Computed values

| compound | symmetry | system | theory | remark | result |
|---|---|---|---|---|---|
| substitutional Cl on the O site in amorphous In-Ga-O (In:Ga = 3:1) | - | - | HISS | a learned potential made the glass; not checked against measurements; the sites that gave a value needn't be typical; some of the neutral vacancies are shallow in r2SCAN, and may ionise in a larger cell | standard deviation over sites of the Fermi level, counted upwards from the conduction band minimum, at which the ion takes two electrons and parts into a neutral O vacancy and a distant ion (charge +1) 0.35 eV |
| an extra Co atom in amorphous SiO2 with one OH group to six Si | - | mean over cells' lowest sites | PBEsol on r2SCAN geometries | not checked against measurements; the glass is a bond-switching model; charge or spin leaves the guest in some cells; inside a band | (+3/+2) thermodynamic transition level above the valence band edge -1.26 eV |
| the reaction Hf(cyclo[CCHCHCHCH])(Cp)* → Hf(Cp)* + cyclo[CCHCHCHCH]* on Si-terminated HfSi(210) (axes b < c < a) | - | - | harmonic transition-state theory on r2SCAN+rVV10//rev-vdW-DF2 | the same calculation in rev-vdW-DF2 missed its lab check on barriers | log10 k_fwd (s⁻¹) at 200 °C 1.5; log10 k_fwd (s⁻¹) at 300 °C 3.5; log10 k_fwd (s⁻¹) at 400 °C 4.9; log₁₀(k_−1/s⁻¹), reverse step, per site with θ = 1 for each reacting adsorbate, T = 300 °C 7.4 |
| one Mo atom on a free-standing trigonal-prismatic (1H) MoTe2 monolayer missing one Te atom from its upper face | - | adsorbed state reached from the upper face, periodic substrate layer of 62 atoms | r2SCAN+rVV10 | - | E_HOMO vs. vacuum level on the side with the atom -4.80 eV; E_LUMO vs. vacuum level on the side with the atom -4.22 eV |
| Hf replacing In near the interface of an amorphous HfO2 layer on amorphous In2O3 | - | d = 1.6 Å from interface 1 into a-In2O3, local coordination 6 × O | HSE06 | one site in one model | total spin magnetization in charge state +1 0.00 μ_B; shortest interatomic distance from the Hf atom to a bonded neighbour, O, charge state +1 2.004 Å; IAO charge of the Hf atom, charge state +1 1.58 e |
| antimonselite (diantimony triselenide) | - | W_{i} center | HSE06 | a lower state may be missing; spin-orbit coupling matters here, and is left out; less sure for a partly filled d or f shell; a charge may not be stable; this method missed its lab check | (-1/-2) thermodynamic transition level above the valence band edge 1.20 eV; (-1/-2) thermodynamic transition level below the conduction band edge 0.24 eV; (-2/-4) thermodynamic transition level above the valence band edge 1.23 eV; (-2/-4) thermodynamic transition level below the conduction band edge 0.21 eV |
| the aqueous cleavage of the Si-H bond of Si(SiH3)F2-H (a cluster model of silicon) by OH⁻ with N(CH3)4⁺ | - | 3 further explicit waters, etchant at 1 mol/L, its parts already together, associative path | LC-ωPBE-D3(BJ)/SMD//B3LYP-D4 | this method missed its lab check; the change with temperature is unreliable; another path, with a much lower barrier, may be taken instead | log10(k_Eyring/s⁻¹) per bond at 80 °C with 1 mol/L pre-associated etchant 2.7 |
| wurtzite zinc monoxide | P6_3mc | Ag_{Zn}-V_{O}, lowest-energy configuration for each charge state | HSE06 | not checked against measurements | hydrostatic strain-induced shift in formation energy for charge state q = +1 at ΔV/V = -1.5%, with E_F at the valence band maximum 168 meV; hydrostatic strain-induced shift in formation energy for charge state q = +1 at ΔV/V = +1.5%, with E_F at the valence band maximum -187 meV; strain-induced shift in formation energy under -2% in-plane biaxial strain on (001), q = +1, E_F = E_VBM 203 meV; strain-induced shift in formation energy under +2% in-plane biaxial strain on (001), q = +1, E_F = E_VBM -325 meV; strain-induced shift in formation energy for the lowest-energy defect orientation, uniaxial stress along [100], -1% strain, q = +1, E_F = E_VBM 44 meV; strain-induced shift in formation energy for the lowest-energy defect orientation, uniaxial stress along [100], +1% strain, q = +1, E_F = E_VBM -39 meV |
| Al(CH3)2 adsorbed on Al/Co-terminated CoAl(110) precovered with 3.3 PF3 per nm² | - | 0.91 nm² cell | r2SCAN+rVV10//rev-vdW-DF2 | the same calculation in rev-vdW-DF2 missed its lab check on clean surfaces; an adsorbed state may be short-lived; the slab's lower magnetic state isn't used | formation energy (reference species: Al(s), CH4(g), H2(g)) -0.15 eV; weakening of adsorption relative to the clean surface (positive if weaker) -0.12 eV |
| In-Ga-Zn oxide (amorphous, 1:1:2 metal atomic ratio) | - | pristine | r2SCAN with semicore states | such values missed their lab check, which had only other elements; a learned potential made the glass | site-averaged absolute QCC (C_Q) of In-115, mean across 8 quenched structures 227 MHz; mean absolute ¹¹⁵In quadrupolar coupling constant C_Q (minimum of 8 quenched samples) 218 MHz; mean absolute ¹¹⁵In quadrupolar coupling constant C_Q (maximum of 8 quenched samples) 244 MHz; 1σ quench-to-quench scatter of the mean absolute C_Q of ¹¹⁵In (8 quenched samples) 10 MHz |
| HfZrO4 | Pc | C on O's site next to interstitial H, on the O site with 2 Hf + 2 Zr neighbours at a mean 2.19 Å, net spin 1 μB at charge 0 and 0 μB at charge -1, in a metastable form at charge 0 | HISS | one charge is never the lowest (negative U); such values missed their lab check | Franck–Condon relaxation energy in charge state 0 after a vertical transition from charge state -1 1.11 eV; Huang-Rhys parameter for charge state 0, from the relaxed geometry of charge state -1 30; effective phonon frequency ħΩ for charge state 0 in the 0/-1 configuration coordinate diagram 31 meV; Franck–Condon relaxation energy in charge state -1 after a vertical transition from charge state 0 1.17 eV; Huang-Rhys parameter for charge state -1, from the relaxed geometry of charge state 0 31; effective phonon frequency ħΩ for charge state -1 in the 0/-1 configuration coordinate diagram 32 meV |
| hafnon (hafnium(IV) silicate) | - | Ti_{Hf}-V_{Si}, charge -3, spin 1/2, about Cs symmetry, nucleus: Hf with 8 O at 2.05 to 2.27 Å, 2.05 Å from the atom with the most spin | r2SCAN on HSE06 geometries | the isotropic part lacks core polarization | ¹⁷⁷Hf isotropic hyperfine parameter a_iso -9.43 MHz; dipolar ¹⁷⁷Hf hyperfine coupling constant T (A∥ = a_iso + 2T) 2.48 MHz |
| single Re_ad on Si(111) with all top-layer Si atoms singly Cl-terminated | - | - | transition-state theory on rev-vdW-DF2 with r2SCAN+rVV10's prefactor | the same calculation in r2SCAN+rVV10 missed its lab check on barriers; it has partly or wholly broken a bond of the surface; assumes that the spin changes freely along the path | adatom hop rate per path along the easy diffusion direction at 25 °C 0.00069 s⁻¹; adatom hop rate per path along the easy diffusion direction at 100 °C 1.0 s⁻¹; adatom hop rate per path along the easy diffusion direction at 250 °C 4200 s⁻¹; adatom hop rate per path along the easy diffusion direction at 400 °C 430000 s⁻¹ |
| hexagonal zirconium boride (ZrB2) | P6/mmm | AlB2-type phase, stretched in the [0001] direction under uniaxial stress conditions | r2SCAN | - | lowest phonon frequency at 25% tensile strain (small-supercell wavevectors, translational modes excluded, negative if imaginary) 2.27 THz |
| the reaction SiH2I2* → SiHI2* + H* on Co/Si-terminated CoSi(100) precovered with 1.9 (Cp) per nm² | - | 1.56 nm² cell | harmonic transition-state theory on RPBE//rev-vdW-DF2 | it may split as it lands | log10 k_fwd (s⁻¹) at 200 °C 9.5; log10 k_fwd (s⁻¹) at 300 °C 10.2; log10 k_fwd (s⁻¹) at 400 °C 10.7 |
| interstitial Hf solute atom in hydrogen-containing amorphous silicon nitride (SiN:H, 20% H) | - | charge state 0, averaged over the lowest-energy site in each cell | PBEsol on r2SCAN geometries | not checked against measurements; the glass is a bond-switching model; the glass settled further in some cells | heat of solution relative to bulk Hf -0.63 eV; solution energy relative to an isolated Hf atom -7.69 eV |
| hydroxylated monoclinic ZrO2(001), with 7.5 bridging OH per nm² | - | O atom (in C7H12HfNO; bonded to H and Hf, and to Zr of the surface) of the adsorbed product of the step O-Hf(C5H5)(NMe2)2* + H2O → O-Hf(C5H5)(NMe2)(OH)* + HNMe2 (earlier: HfCp(NMe2)3 binds at O-H and loses NMe2 as HNMe2), coverage 0.93 per nm² | r2SCAN ΔSCF on r2SCAN+rVV10 geometries | its lab check passed, but had no case like this; the product may have lower forms | O 1s BE (vs. E_vac of the adsorbate-free surface, one-point calibration to experiment) 536.81 eV; E_B(O 1s) − E_B(substrate O 1s) 1.79 eV; O 1s CLS in the initial-state approximation, relative to the substrate peak 0.64 eV; O 1s XPS shift due to final-state effects, measured from the substrate's own peak 1.15 eV |
| cubic Ga3AlP4 | P-43m | Zn_{Al} center, ordered alloy | DD-RSH-CAM | - | r_min(Zn–P), charge state q = -1 2.37 Å; displacement of Zn from the lattice site in charge state -1 0.00 Å |
| Al(iPr-amd)(C2H5) adsorbed on Al/Cu-terminated θ-CuAl2(101) | - | iPr-amd: N,N'-diisopropylacetamidinate | rev-vdW-DF2 | - | total net Bader charge summed over the adsorbate atoms 0.35 e; work function change upon adsorption at one adsorbate per 1.88 nm² -0.96 eV; maximum harmonic vibrational wavenumber of the adsorbate 3057 cm^-1 |
| O vacancy with 2 La in place of Hf and Zr beside it near the interface of orthorhombic Hf0.5Zr0.5O2(100) on amorphous Al2O3 | - | within non-crystalline Al2O3, 0.0 Å from interface no. 1 | TASK | one site in one model; the same calculation in HSE06 missed its lab check | CTL (0/-1) relative to the o-Hf0.5Zr0.5O2 VBM 4.47 eV; CTL (-1/-2) relative to the o-Hf0.5Zr0.5O2 VBM 4.65 eV |
| amorphous HfOF2 | - | ligand transfer F* + BCl3 → Cl* + BFCl2, which hands Cl to a top Hf atom (originally bonded to 6 F), A = 1.39 nm² per surface cell | RPBE//r2SCAN+rVV10 | not checked against measurements; one site of one small amorphous model | energy of the most stable bound state found, relative to the separated reactants -0.02 eV; reaction energy from the most strongly bound state found to the separated products -0.22 eV |
| AlAs(110), otherwise clean | - | reaction SH* → S* + H* (decomposition of an adsorbed fragment; the group's H moves to a surface As atom that is three or more bonds from its site, and its S atom bonds to a surface Al atom that is two bonds from its site) at two bonded surface atoms (Al-SH and As-H), lateral cell size 1.36 nm² | HSE06-D3(BJ)//r2SCAN+rVV10 | its k-points omit Γ, so the gap may be too wide | theoretical thin-slab E_g including surface states prior to reaction 2.27 eV; highest occupied orbital energy E_HOMO of the unreacted slab (vacuum level at zero) -6.04 eV; lowest unoccupied orbital energy of the unreacted slab on the vacuum scale -3.77 eV |
| amorphous In-Zn oxide (In:Zn = 5:1) | - | O atom (bonded to 4 In; 3.04 Å from the defect) at an O vacancy holding two H (charge 0; as two H on metals; the missing O was bonded to 2 In and 1 Zn; nearest metals Zn at 1.9 Å, In at 2.2 Å, In at 2.4 Å, Zn at 3.2 Å and In at 3.4 Å) | r2SCAN | not checked against measurements; a learned potential made the glass; the structure isn't a minimum in HSE06; with the core hole its sign may differ | initial-state oxygen 1s core-electron binding energy minus its mean value in the film without defects 0.69 eV; initial-state O 1s core-level binding energy shift relative to the same atom in the defect-free structure 0.13 eV |
| amorphous Si3N4 with 4.3 NH2 and 4.3 NH per nm² | - | O atom (in a molecule with no bond to the surface; bonded to H and C; donating an H bond to O) of intact adsorbed hexafluoroacetylacetone (enol), coverage 0.86 per nm² | PBEsol ΔSCF on r2SCAN+rVV10 geometries | its lab check passed, but had no case like this; one small patch, and a learned potential made the glass; the surface is metastable, as it has a lower form; at best metastable, as a reacted form is lower; less sure, as electrons probably drifted into a level that the hole pulls down; a charge-transfer final state, so the main line may lie higher | O 1s BE (vs. E_vac of the adsorbate-free surface, one-point calibration to experiment) 538.09 eV |
| Al(111) clean surface | - | reaction C5H5* + H* → CpH (ligand's removal by adsorbed hydrogen; following CpH → C5H5* + H*), lateral cell area of 1.10 nm² | RPBE//r2SCAN+rVV10 | not checked against measurements | reaction energy to the separated products -0.57 eV; reaction energy with products still adsorbed -0.32 eV; desorption energy of the gas-phase product -0.24 eV |
| anatase TiO2 | I41/amd | Mg on Ti's site next to N on O's site, charge 0, C1 symmetry, local vibrational mode: the only one, mainly a stretch of O-N | r2SCAN | its lab check passed, but had no case like this | ω_harm 1042 cm^-1; harmonic vibrational frequency with the defect's ¹⁴N replaced by ¹⁵N 1025 cm^-1; harmonic vibrational frequency with ¹⁸O substituted for ¹⁶O at an O site 1.37 Å from the defect N atom 1013 cm^-1 |
| otherwise H-terminated Ge(001)-(2×1) | - | reaction Si2H6(g) → SiH3* + SiH3* (dissociative adsorption; SiH3 goes to the Ge atom and SiH3 to the Sn atom) at neighbouring atoms of two dimers in one row (bare Ge and bare Sn), lateral cell area of 2.56 nm² | r2SCAN+rVV10 | this method missed its lab check on barriers; a lower path may exist | transition-state energy relative to the adsorbed state 0.53 eV; apparent barrier referenced to separated reactants 0.04 eV; activation energy for the back reaction 2.04 eV; overall reaction barrier, maximum energy rise from any state to a subsequent state 0.53 eV |
| O vacancy with added H near the amorphous Al2O3/amorphous SiO2 interface | - | within non-crystalline Al2O3, 2.6 Å from interface no. 1 | HSE06 | one site in one model; includes a wider rearrangement of the stack; an unsure charge correction; not checked against measurements | H binding energy at fixed charge state q = -1 (free-atom reference, positive = bound) 3.74 eV; binding energy of H relative to a free H atom (positive if bound), Fermi level at the CBM of amorphous Al2O3 2.88 eV |
| a shorted capacitor of wurtzite Al0.86B0.14N (0001) between N-ended MoN(0001) electrodes | - | 8 cation planes thick, ordered alloy with zigzag chains of the rarer cation, NiAs-type MoN strained to fit the film, abrupt single-domain model, at the interface that the polarization points toward | r2SCAN+rVV10 | not checked against measurements; the electrode is strained by up to 6.4%; an electrode reconstructed | areal density of Al(film)–Mo(electrode) contacts 7.2 per nm²; shortest distance from a film aluminum atom to an electrode molybdenum atom 2.85 Å; average Al(film)–Mo(electrode) contact distance 3.06 Å |
| decomposition of Si3H8* to SiH3SiHSiH3* + H* over silicon-terminated TaSi2(10-12) with preadsorbed bromine (7.9 atoms/nm²) | - | lateral cell area: 1.53 nm² | optB88-vdW//rev-vdW-DF2 | the same calculation in rev-vdW-DF2 missed its lab check on clean surfaces' barriers; the layer has a lower arrangement that the search missed; the surface itself rearranges; the layer rearranges into a higher form than its reference, and a lower one may exist; may include a further rebuilding of the surface; only an estimate, as no saddle converged; it binds differently on the clean surface | TS energy shift, covered minus clean surface, gas-referenced 2.04 eV |
| 2H-MoTe2 (space group P63/mmc) with Sb replacing 1% of the Te atoms (2.6×10²⁰ cm⁻³) | - | layered bulk crystal, periodic neutral dopants, pristine r2SCAN+rVV10 cell, no SOC | LAK on r2SCAN+rVV10 geometries | the same calculation in HSE06 missed its lab check | hole optical effective mass along c from the rigid bands of the pristine host at equal carrier density 1.71 mₑ; Drude optical mass transverse to c for the rigid valence bands of the undoped host with the same number of holes 0.971 mₑ |
| amorphous In-Ga-Zn oxide (In:Ga:Zn = 2:1:2) | - | O atom (of a hydroxyl; neighbours In at 2.10 Å (which has 5 O), In at 2.20 Å (6 O); H at 1.008 Å; 1.01 Å from the defect) at interstitial H (charge +1; as a hydroxyl; nearest metals Zn at 2.5 Å, In at 2.6 Å, In at 2.7 Å, Zn at 2.9 Å and In at 3.1 Å) | r2SCAN with a full core hole | such values missed their lab check; a learned potential made the glass | O K-edge XAS onset shift vs. the same atom in the defect-free structure 1.40 eV; O K-edge XAS centroid shift vs. the same atom in the defect-free structure 1.18 eV |